Simulation summary

compound, space group, case, functional, remark, result
(110) CuFe2Hf3 surface, "P4/mmm, tetragonal", 10.9 Å thick, MVS, -, density of electronic states g(E) within roughly 0.2 eV on either side of the Fermi level 0.695 states/eV per atom
Co2RhRb2S4, "Fmmm, orthorhombic", -, DFT (PBEsol), -, formation enthalpy -0.73 eV per atom
In2MgSiO6, "I4/m, tetragonal", -, WC, -, atomic volume 10.2 Å^3/atom
Mg2CdZnTe4, R3m, "(11-20) surface, 11.2 Å film", HISS, -, calculated direct band gap 3.034 eV
(100) Mo2V5 surface, "C2/m, monoclinic", 13.4 Å thick, vdW-DF2, doubtful: it includes the strain energy of another functional's geometry, γ_surf 2.47 J/m2
In2Si2O7, "C2/m, monoclinic", "Y_In, 1/8 substitution", hybrid DFT (HSE06), -, calculated largest energy gap near the Fermi level 4.940 eV; calculated energy gap between occupied and unoccupied states 4.940 eV
AlGa4Ir, "I4/mcm, tetragonal", -, DFT (r2SCAN), -, density of electronic states g(E) within roughly 0.4 eV on either side of the Fermi level 0.339 states/eV per atom; isotropic shear modulus μ (Hill approximation) 35.07 GPa; E_VRH 95.15 GPa; stiffness matrix element C11 171.5 GPa; stiffness matrix element C12 49.27 GPa; stiffness matrix element C13 83.83 GPa
ε-Al8Fe5, -, -, PBEsol+DMFT, -, largest long-lived d-shell local moment in the paramagnetic state 1.301 μB; maximum equal-time d-shell moment 2.049 μB
In2Se, C2/m, "Pb substituting for In (next to 4 In and 2 Se), 1 in 16", vdW-DF-C09, -, density of electronic states g(E) within roughly 0.4 eV on either side of the Fermi level 0.232 states/eV per atom
Al2Sc4Lu2N, "I4/mmm, tetragonal", -, r2SCAN+SOC, -, atomic volume 20.2 Å^3/atom
(100) SnPb4SSe4 surface, "C2/m, monoclinic", 12.3 Å thick, DFT (PBEsol), -, VBM depth below vacuum 4.66 eV
Ga3Rh3Fe3Ti2Hf, "Imm2, orthorhombic", -, DFT (r2SCAN), -, unit-cell parameter a 4.236 Å; b 12.71 Å; lattice parameter c 5.997 Å; density 9.873 g/cm³; average distance from each atom to its closest neighbor 2.563 Å; mean separation ⟨d⟩ between rhodium and its 14 closest neighbors 2.767 Å
(010) Al3GaBAs5 surface, "Imm2, orthorhombic", 7.7 Å thick, DFT (PBEsol), -, VBM depth below vacuum 4.94 eV
SnAg5Sc6, -, "(001) thin film, t_film ≈ 7 Å, surface ∥ parent {110}_cubic, outermost Ag → Mg", hybrid DFT (HSE06), -, calculated bandgap 0.00 eV
AuCuBa2O4, "P4/mmm, tetragonal", "V_Cu^{0}, 32-site supercell, all Δμ = 0 relative to the elemental phases", DFT (PBEsol), -, defect formation enthalpy ΔHf 2.30 eV
Np2SO, P4/mmm, -, SevenNet-l3i5 (machine-learned potential), -, atomic volume 19.3 Å^3/atom
Al3RhTa2, "P6_3/mmc, hexagonal", "vanadium-on-Ta substitution, 1/12 substitution", HSE12s, -, density of electronic states g(E) within roughly 0.4 eV on either side of the Fermi level 0.495 states/eV per atom
ZrSn4S10, -, "P substituting for S (site 2 of 5) in a sheet, 1 in 20", DFT (PBEsol), doubtful, calculated largest energy gap near the Fermi level 0.553 eV
Mo2PtC, P-3m1, "N substituting for C, 1 in 9", hybrid DFT (HSE06), -, density of electronic states g(E) within roughly 0.4 eV on either side of the Fermi level 0.520 states/eV per atom
(100) Zn2SnCdTe4 surface, "C2/m, monoclinic", 20.5 Å thick, DFT (PBEsol), -, γ_surf 0.31 J/m2
HgSn2S3, "I4/mmm, tetragonal", "Sn_S^{0} (next to 4 Hg and 2 Sn), 30-site supercell", DFT (r2SCAN), -, density of electronic states g(E) within roughly 0.4 eV on either side of the Fermi level 0.223 states/eV per atom
AlGa2Sr, "Pnma, orthorhombic", "Sn_Al, 1/8 substitution", hybrid DFT (HSE06), -, density of electronic states g(E) within roughly 0.4 eV on either side of the Fermi level 0.222 states/eV per atom
Ir3Co, Pmmm, "neutral Ir vacancy (next to 2 Co and 10 Ir), 32-atom cell, Ir-rich", DFT (PBEsol), -, defect formation enthalpy ΔHf 2.26 eV
Sc2Ni2BiSb, R3m, -, PET-OMat-S (machine-learned potential), -, formation enthalpy -0.74 eV per atom